Calculated properties

Within r2SCAN, PtScSi (Pnma, orthorhombic) is found to have a resistivity times mean free path of 17.8 10⁻¹⁶ Ω m², a resistivity times mean free path, along the best axis of 10.1 10⁻¹⁶ Ω m², a resistivity times mean free path, along the worst axis of 32.7 10⁻¹⁶ Ω m² and a spin polarisation of the current, negative for the minority spin of 0.00 %.